HSEsol predicts that ordered KBr0.5Cl0.5 (Cm) has a ΔHf of -1.97 eV/atom.